DFT results

a-InGaZnO4 (cooling rate 270 K/ps), Zn atom (bonded to 4 O; 3.05 Å from the defect) at an O vacancy (charge +2; the missing O was bonded to 2 In and 1 Zn; nearest metals Zn at 2.0 Å, In at 2.5 Å, In at 2.6 Å, Zn at 2.8 Å and Zn at 3.0 Å)
functional: r2SCAN
remark: such values missed their lab check; a learned potential made the glass; includes a lasting rearrangement of the glass; the sign means little, as η is near 1
⁶⁷Zn quadrupole coupling C_Q (eQV_zz/h): 22.5 MHz
asymmetry parameter of the nuclear quadrupole interaction: 0.99